| Crystal | Symmetry | Theory | Result |
|---|---|---|---|
| GaPd$_{4}$La$_{2}$Sb$_{3}$ | P$\bar{4}$m2 | r2SCAN meta-GGA | imaginary part of the interband dielectric function at 0.5 eV 46; imaginary part of the interband dielectric function at 0.75 eV 29; imaginary part of the interband dielectric function at 1 eV 21; imaginary part of the interband dielectric function at 1.25 eV 14; imaginary part of the interband dielectric function at 1.5 eV 14; imaginary part of the interband dielectric function at 2 eV 13 |
| NiYRbCl$_{6}$ | P312 | HSE06 hybrid DFT | calculated minimum vertical gap between the valence and conduction bands 5.00 eV |
| MgRb$_{2}$GeBr$_{6}$ | Fm$\bar{3}$m | r²SCAN with spin–orbit coupling | SOC-induced valence-band spin splitting 0.00 meV; valence-band spin-splitting constant 0.00 eV Å; SOC-induced conduction-band spin splitting 0.00 meV; k-linear conduction-band spin-splitting coefficient 0.00 eV Å |
| AuRbGeS$_{3}$ | C2/m | r²SCAN+rVV10 | average electron effective mass 0.55 m_0 |